{"formula": "MnZr2N3", "sg": "Immm", "xc": "r2SCAN meta-GGA", "nearest neighbours (Mn–N) [Å]": 1.79, "nearest neighbours (Zr–N) [Å]": 2.17}
{"formula": "ThY₂Si₄", "sg": "Immm", "xc": "r2SCAN meta-GGA", "absorption of a small sphere in water (400 to 700 nm) [μm²/μm³]": 16, "absorption of a small sphere in water (700 to 1350 nm) [μm²/μm³]": 4.6}
{"formula": "AlLi₄SbO₆", "sg": "C2", "xc": "r²SCAN shifted to the HSE06 gap", "onset of direct absorption at 1 per μm [eV]": 6.21, "calculated onset above band gap [eV]": 0.20, "onset of direct absorption at 10 per μm [eV]": 6.54, "direct absorption at 589 nm [per μm]": 0.00, "efficiency of an ideal solar cell 0.5 μm thick by direct absorption [%]": 0.0}
{"formula": "Ca2GeSe4", "sg": "Pnma", "xc": "r²SCAN+rVV10", "mean Bader basin volume (Ca) [Å³]": 14.2, "mean Bader basin volume (Ge) [Å³]": 15.8, "mean Bader basin volume (Se) [Å³]": 38.8}